Calculated properties

* O interstitial in 1:3:2 (In:Ga:Zn) amorphous In-Ga-Zn oxide, charge q = -1, O bound to two Ga atoms at 1.89 and 1.91 Å and one Zn atom at 2.06 Å: DFT-r2SCAN (remark: a learned potential made the glass; a lower form of another sort isn't counted) Bader charge q_Bader of that O -1.12 e